{"formula": "the gas-phase dissociative electron attachment e⁻ + AcOEt → CH3CH2OCO + CH3⁻", "case": "parent molecule: ethyl acetate", "xc": "B2GP-PLYP-D3(BJ)//ωB97X-D3(BJ)", "remark": "not checked against measurements", "0 K thermochemical limit for the reaction [eV]": 3.94}
{"formula": "gaseous (CF3)2C=CH2⁻", "case": "doublet, anion of: hexafluoroisobutene", "xc": "ωB97X-D3(BJ)", "r(C–H) [Å]": 1.081, "minimum C-C bond length [Å]": 1.426, "maximum C-C bond length [Å]": 1.454, "shortest C–F bond length [Å]": 1.363, "largest bond distance r(C–F) [Å]": 1.398}
{"formula": "amorphous Ga2O3 (a-Ga2O3)", "case": "O atom (bonded to 3 Ga; 3.25 Å from the defect) at interstitial H (charge -1; as a hydroxyl; nearest metals Ga at 2.4 Å, Ga at 2.4 Å, Ga at 2.5 Å, Ga at 2.8 Å and Ga at 3.2 Å)", "xc": "HSE06 on r2SCAN geometries", "remark": "such values missed their lab check; a learned potential made the glass; metals trap two of the electrons, and in HSE06 such forms are almost never as stable as charge +1; includes a lasting rearrangement of the glass", "electric quadrupole coupling constant C_Q of the O-17 nucleus [MHz]": 6.58}
{"formula": "a-InGaZnO4 model prepared by cooling at 3 K/ps", "case": "pristine", "xc": "LAK ΔSCF on r2SCAN geometries", "remark": "such values missed their lab check; a learned potential made the glass", "change in the mean binding-energy difference O 1s less In 3d (relative to crystalline In2O3, highest of 7 quenched samples) [eV]": 0.20, "1σ dispersion over 7 quenched configurations of the change in the site-averaged BE difference, O 1s minus In 3d [eV]": 0.07, "change in the mean binding-energy difference O 1s less Zn 2p (relative to crystalline ZnO, mean over 7 quenched samples) [eV]": -0.32, "change in the mean binding-energy difference O 1s less Zn 2p (relative to crystalline ZnO, lowest of 7 quenched samples) [eV]": -0.45, "change in the mean binding-energy difference O 1s less Zn 2p (relative to crystalline ZnO, highest of 7 quenched samples) [eV]": -0.13, "1σ dispersion over 7 quenched configurations of the change in the site-averaged BE difference, O 1s minus Zn 2p [eV]": 0.11}
{"formula": "vapor-phase ligand metathesis of SiH2I2 with Al(CH3)3 giving SiHI2CH3 and AlH(CH3)2", "xc": "ωB97X-D3(BJ)", "reaction entropy ΔSr (298 K, 1 bar) [J/(mol K)]": 5.6, "ΔZPVE from reactants to products [kJ mol⁻¹]": 0.3}
{"formula": "O_i defect in a TiN(001)/a-HfO2/TiN(001) capacitor stack with an added O areal density of 5.2 nm⁻²", "case": "at a depth of 2.3 Å into the electrode from interface 1, 8.6×10¹³ cm⁻²", "xc": "DFT (r2SCAN)", "remark": "one site in one model; the defect moves or rebonds away from this site; not checked against measurements", "E_f at the electrode's EF (O2 molecule reference) [eV]": 0.48}
{"formula": "fcc Ca", "case": "r2SCAN lattice parameters and atomic positions", "xc": "DFT (r2SCAN)", "vF (Fermi-surface average) [×10⁵ m/s]": 5.63}
{"formula": "Ir(111)-(2×2)-O (θ = 1/4, fcc sites)", "case": "Si atom (bonded to 3 C and Cl) of intact adsorbed SiMe3Cl, 0.98 nm⁻² coverage", "xc": "r2SCAN ΔSCF on r2SCAN+rVV10 geometries", "remark": "its lab check passed, but had no case like this; at best metastable, as a reacted form is lower", "Si 2p3/2 binding energy (referenced to the Fermi level, calibrated to one measured line) [eV]": 100.91}
{"formula": "reaction MoOCl4(g) + 4/3 CH3OH(g) → Mo(s) + 1/3 CO2(g) + CO(g) + 4 HCl(g) + 2/3 H2O(g)", "xc": "r2SCAN+rVV10//rev-vdW-DF2", "remark": "this method missed its lab check, putting depositions too far uphill", "electronic reaction energy ΔEr [eV]": 2.83, "reaction Gibbs energy at 200 °C with all gaseous species at partial pressures of 1 bar [eV]": 0.04, "reaction Gibbs energy at 300 °C with all gaseous species at partial pressures of 1 bar [eV]": -0.44, "reaction Gibbs energy at 400 °C with all gaseous species at partial pressures of 1 bar [eV]": -0.93}
{"formula": "Σ11 (113)[1-10] symmetric tilt grain boundary in rock-salt MgO", "xc": "hybrid DFT (HSE06)", "remark": "not checked against measurements", "GB energy [J m⁻²]": 2.636}
{"formula": "the aqueous reaction HF + Si(OH)3(OHfF3) → Si(OH)4 + HfF4", "case": "undissociated molecules at 1 mol/L in pure water, no explicit solvent", "xc": "DLPNO-CCSD(T)/CBS//B3LYP-D4 plus ωB97M-V/SMD solvation", "remark": "checked against only a few measurements; the continuum hydrates HF too weakly", "ΔG_rxn at 25 °C [kJ mol⁻¹]": -33.5}
{"formula": "adsorbed SiCl3 on hydroxylated alpha-Al2O3(0001), 15.3 bridging OH/nm²", "case": "undissociated, 0.73 molecules/nm²", "xc": "RPBE-D3//r2SCAN+rVV10", "remark": "not checked against measurements; a bond of the surface opens", "adsorption energy (negative if bound) [eV]": -0.90}
{"formula": "loss of one Cl atom from adsorbed AlCl3F to the surface, forming AlCl2F* and Cl*, on Al-terminated Al3Ti(110)", "xc": "optB88-vdW//rev-vdW-DF2", "remark": "the same calculation in rev-vdW-DF2 missed its lab check", "Ea from the adsorbed reactant [eV]": 0.00}
{"formula": "W", "sg": "Im-3m", "case": "random substitution of tungsten by aluminum, 12.0 defects per 100 lattice sites", "xc": "LDA on PBEsol geometries", "density of states at the Fermi level [states/(eV atom)]": 0.49}
{"formula": "gaseous TiCl3(OCH2CF3)", "case": "name: trichloro(2,2,2-trifluoroethoxo)titanium", "xc": "binary-encounter-Bethe (BEB) theory on Hartree-Fock orbitals with an ωB97M-V threshold", "remark": "not checked against measurements; Hartree-Fock's electronic state may differ from DFT's", "electron-impact TICS at 12 eV [Å²]": 0.0556, "electron-impact TICS at 15 eV [Å²]": 1.04, "electron-impact TICS at 20 eV [Å²]": 4.55, "electron-impact TICS at 30 eV [Å²]": 10.4, "electron-impact TICS at 50 eV [Å²]": 16.2, "electron-impact TICS at 70 eV [Å²]": 18.1}
{"formula": "clean (100) surface of copper", "case": "etch step CCl4(g) → CCl3 (on 4 Cu) + Cl (on 4 Cu), where the CCl3 is held only through its Cl, with no bond from its C to the surface (CCl4 breaking its C-Cl bond), lateral cell area of 1.01 nm²", "xc": "RPBE//r2SCAN+rVV10", "remark": "not checked against measurements; a far lower form of the product probably exists", "ΔE_rxn (separated reactants → product) [eV]": -0.19}
{"formula": "distorted, bare (100) slab of cubic TaN", "case": "surface Ta atom (bonded to 5 N, and to Cl of the adsorbate; 0.5 Å below the adsorbate-free surface's top heavy atom) beside reacted HCl (split into Cl (on Ta) and H (on Ta)), 0.65 nm⁻² coverage", "xc": "PBEsol ΔSCF on r2SCAN+rVV10 geometries", "remark": "its lab check passed, but had no case like this; the thin slab distorts; the surface is metastable, as it has a lower form; the slab is probably too thin, so it may be 0.4 eV off; other products may be lower", "ΔEB(Ta 4f7/2) relative to the substrate line [eV]": 0.02}
{"formula": "zinc blende Si0.5Ge0.5", "case": "F interstitial, an ordered alloy, charge -1, atom: Si with 4 Ge at 2.39 to 2.42 Å and 1 F at 2.52 Å, 2.5 Å from the defect", "xc": "DFT (r2SCAN)", "Si Bader charge q (ground state) [e]": 0.44, "defect-induced change in the Bader charge on silicon [e]": 0.09}
{"formula": "PF3 adsorbed on Al-terminated RuAl(100)", "xc": "detailed balance with unit sticking on rev-vdW-DF2", "remark": "this method missed its lab check on binding energies; an adsorbate has partly split; some starts fell apart, so it may be short-lived", "log10 of the desorption rate constant in s⁻¹ at 200 °C": -2.9, "log10 of the desorption rate constant in s⁻¹ at 300 °C": 0.4, "log10 of the desorption rate constant in s⁻¹ at 400 °C": 2.6}
{"formula": "layered hexagonal (held flat) GaN with Sr on 8.33% of the cation sites and Zr on 8.33% of the cation sites", "case": "stress-free, one quasi-random Ga40Sr4Zr4N48 cell", "xc": "r2SCAN+rVV10", "remark": "not checked against measurements", "ΔE relative to wurtzite [meV per formula unit]": 383.0}
{"formula": "wurtzite GaN", "sg": "P63mc", "case": "W-for-Ga substitution, lowest-energy configuration for each charge state", "xc": "DFT (r2SCAN)", "remark": "not checked against measurements", "relaxation volume at charge +2, Fermi level at the top of the valence band [Å³]": 6.5, "Ω_rel for q = +2 with EF at the conduction-band minimum [Å³]": 18.0, "dΔE_f/dε for (001) in-plane biaxial strain (positive in tension), q = +2, εF = 0 at the VBM [meV/%]": -209, "lowest slope of formation energy vs. tensile strain among defect orientations, uniaxial stress along [100], charge +2, Fermi level at the valence band maximum [meV/%]": -85, "upper limit over orientations of the formation energy vs. tensile strain slope, uniaxial stress along [100], charge +2, Fermi energy at the valence band edge [meV/%]": -64}
{"formula": "gas-phase dissociative ionization e⁻ + GeH3(iBu) → GeH2(iBu)⁺ + H + 2 e⁻", "xc": "CCSD(T)//ωB97X-D3(BJ)", "remark": "not checked against measurements", "0 K thermochemical limit for the reaction [eV]": 10.53}
{"formula": "wz-Al0.75Sc0.25N with a cation-site La concentration of 8.33%", "case": "(0001) film, εxx = εyy = 0%, single SQS cell (Al32Sc12La4N48)", "xc": "DFT (r2SCAN)", "remark": "not checked against measurements", "a-axis lattice constant [Å]": 3.296, "unit-cell parameter c [Å]": 5.106}
{"formula": "bare NiAl(110)", "case": "F atom (bonded to Ti) of intact adsorbed TiF4, coverage 1.08 per nm²", "xc": "r2SCAN ΔSCF on r2SCAN+rVV10 geometries", "remark": "its lab check passed, but had no case like this", "F 1s binding energy (referenced to the Fermi level, calibrated to one measured line) [eV]": 684.26}
{"formula": "2H-WS2", "sg": "P63/mmc", "case": "F on S's site", "xc": "r2SCAN+rVV10", "Bader charge of the F atom in charge state +1 [e]": -0.71, "Bader charge of the F atom in charge state 0 [e]": -0.73, "Bader charge of the F atom in charge state -1 [e]": -0.74}
{"formula": "Al(111) + 14.5 H/nm² (adsorbed on the bare surface)", "case": "lateral cell area of 0.83 nm²", "xc": "r2SCAN+rVV10", "remark": "a rebuilt layer, which a real surface needn't reach", "q_Al from Bader analysis before modification, averaged over surface Al that will bond to 2 added H [e]": 0.01, "mean Bader charge of surface Al bonded to 2 added H, after modification [e]": 0.87, "average initial length of the Al–Al back bonds left unbroken by the modification, for surface Al atoms that bond to 2 added H [Å]": 2.835, "mean bond distance from surface Al carrying 2 added H to its back-bonded Al neighbors, intact bonds, after modification [Å]": 2.860}
{"formula": "CaF2", "sg": "Fm-3m", "case": "La-for-Ca substitution, lowest-energy configuration for each charge state", "xc": "hybrid DFT (HSE06)", "remark": "not checked against measurements", "relaxation volume ΔV_rel of the 0 charge state [Å³]": 12.9}
{"formula": "K2Hg7", "sg": "P-3m1", "case": "r2SCAN lattice parameters and atomic positions", "xc": "hybrid DFT (HSE06)", "a-axis ρ₀λ figure of merit in the constant-mean-free-path approximation [×10⁻¹⁶ Ω m²]": 22.4, "ρ₀λ product along c (constant mean free path approximation) [×10⁻¹⁶ Ω m²]": 23.9, "ratio λ/⟨σ⟩ of mean free path to direction-averaged conductivity (constant λ) [×10⁻¹⁶ Ω m²]": 22.9}
{"formula": "the gas-phase dissociative ionization e⁻ + FeI2 → FeI + I⁺ + 2 e⁻", "xc": "PBE0-D3(BJ)//ωB97X-D3(BJ)", "remark": "not checked against measurements; includes a large, rough spin-orbit shift; a ground state's spin is unsure", "0 K thermochemical limit for the reaction [eV]": 13.75}
{"formula": "VSi2", "sg": "P6222", "case": "interstitial H, most stable site, H taken from H2 gas", "xc": "r2SCAN+rVV10 on rescaled r2SCAN geometries", "remark": "not checked against measurements", "energy of solution ΔE_sol (ZPE not included) [eV]": 0.90, "solution energy including r2SCAN zero-point energy [eV]": 0.99}
{"formula": "wz-GaN with a cation-site La concentration of 4.17%", "case": "zero external stress, random alloy modelled by one Ga46La2N48 SQS", "xc": "HSE06 on r2SCAN+rVV10 geometries", "remark": "this method missed its lab check", "calculated E_gap (counting any defect levels) [eV]": 3.13}
{"formula": "amorphous 2:1:1 indium-gallium-zinc oxide", "case": "hydroxyl's O at interstitial H (charge +1)", "xc": "LAK with a full core hole on r2SCAN geometries", "remark": "such values missed their lab check; a learned potential made the glass; some sites aren't minima in HSE06; some sites include a lasting rearrangement of the glass", "O K-edge absorption centroid (528–548 eV, 1 eV broadening, calibrated to the measured ZnO peak, maximum over 16 sites) [eV]": 540.15, "1-sigma spread of the intensity-weighted mean energy of the O K-edge absorption over 16 sites [eV]": 0.33, "O K-edge XAS onset shift vs. the same atom without the defect (mean of 16 sites) [eV]": 1.98, "change in onset energy of an atom's O K-edge absorption on introducing the defect, lowest of 16 sites [eV]": 1.55, "highest value over 16 sites of the oxygen K-edge X-ray absorption onset shift, referenced to the same atom without the defect [eV]": 2.46, "1σ scatter of the energy shift of the O K-edge XAS onset over 16 sites [eV]": 0.25}